{"compound": "cubic ordered In₀.₂₅Al₀.₇₅As", "space_group": "No. 215", "system": "Ge replacing Al, chemically ordered alloy", "method": "HSE06", "remark": "this method missed its lab check on levels", "PL FWHM (300 K, hole capture, initial charge 0) [eV]": 0.26}
{"compound": "Pca2₁ Hf₀.₅Zr₀.₅O₂ with 6.25% Sc on cation sites and 3.12% H on anion sites", "system": "stress-free, one Hf₁₅Zr₁₅Sc₂O₆₂H₂ SQS, homogeneous ferroelectric reversal along the tetragonal-mediated path", "method": "LDA", "remark": "the same calculation in r2SCAN+rVV10 missed its lab check; real films switch at far lower fields", "homogeneous-switching coercive field from the path's steepest slope, forward [MV/cm]": 13.0, "Ec,int from the path's maximum slope, backward direction [MV/cm]": 12.6}
{"compound": "β-Si3N4(0001) with 6.0 NH2 and 6.0 NH per nm²", "system": "band of the wag of NH2 bonded to Hf (2 modes per cell) at the reacting site before the step N-H* + N-Hf(NH2)3* → (N)2Hf(NH2)2* + NH3 (earlier: HfCl4 binds at N-H and loses Cl as HCl, then NH3 replaces the grafted group's Cl with NH2, releasing HCl (three times)), 1.5 nm² cell", "method": "PBEsol", "remark": "not checked against measurements; less sure, as it couples to atoms that were held; rough, from few k-points", "IR band intensity per simulation cell (sum over both field directions parallel to the surface) [km/mol]": 280}
{"compound": "dissociation of adsorbed Al(CH₃)F into Al(CH₃)* and F* on the Al/Rh-terminated (110) surface of RhAl at an Al(CH₃) precoverage of 6.9 nm⁻²", "system": "surface cell area 1.01 nm²", "method": "optB88-vdW//rev-vdW-DF2", "remark": "the same calculation in rev-vdW-DF2 missed its lab check on clean surfaces' barriers; the saddle has no imaginary mode on a rigid slab; the surface itself rearranges; the layer rearranges into a higher form than its reference, and a lower one may exist", "coverage-induced shift of the transition-state energy from its clean-surface value, both relative to the gas phase [eV]": 2.23}
{"compound": "amorphous mixed oxide of indium, gallium and zinc in the atomic proportions 1:3:6", "system": "O atom (bonded to 1 In, 2 Ga and 1 Zn; 3.20 Å from the defect) at an O vacancy holding one H (charge -1; as H on metal; the missing O was bonded to 2 Ga and 2 Zn; nearest metals Zn at 1.8 Å, Zn at 2.2 Å, Ga at 2.7 Å, Ga at 3.1 Å and Ga at 3.4 Å)", "method": "LAK on r2SCAN geometries", "remark": "such values missed their lab check; a learned potential made the glass; it may ionize in a larger cell; metals trap two of the electrons, and in HSE06 such forms are almost never as stable as charge +1", "electric quadrupole coupling constant C_Q of the O-17 nucleus [MHz]": -2.16}
{"compound": "monoclinic zirconium(IV) oxide", "space_group": "No. 14", "system": "C–Al complex (C_O–Al_Zr), charge +2, at a 3-fold site of O, C1 symmetry, atom: the defect's Al, with 4 O and 1 C as neighbours", "method": "r2SCAN", "largest eigenvalue of the on-site force-constant matrix (all other atoms held fixed) [eV/Å²]": 29.6, "on-site force constant along the intermediate principal axis (all other atoms fixed) [eV/Å²]": 19.1, "on-site IFC (softest axis, other atoms fixed) [eV/Å²]": 15.0}
{"compound": "F on O's site in amorphous In-Ga-Zn oxide (In:Ga:Zn = 2:3:1)", "system": "at an O site originally bonded to Ga at 1.91 Å, Zn at 1.95 Å, Zn at 1.98 Å, In at 2.20 Å", "method": "DD-PBE0", "remark": "a learned potential made the glass; not checked against measurements; one site in one model; a lower form of another sort isn't counted", "energy change on filling the oxygen vacancy from ½F₂ (charge 0 before and +1 after, Fermi level at the conduction band edge, negative if favourable) [eV]": -3.56, "energy change on filling the oxygen vacancy from ½F₂ (charge +2 before and +1 after, Fermi level at the conduction band edge, negative if favourable) [eV]": -5.46}
{"compound": "α-aluminum(III) oxide", "system": "Ca–C complex (Ca_Al–C_Al), charge +1, spin 1/2, about C1 symmetry, nucleus: O with 3 Al at 1.78 to 1.94 Å, 2.2 Å from the atom with the most spin", "method": "HSE06", "remark": "a lower, rearranged state exists", "local p-channel spin population (PAW-sphere projection) [electrons]": 0.212}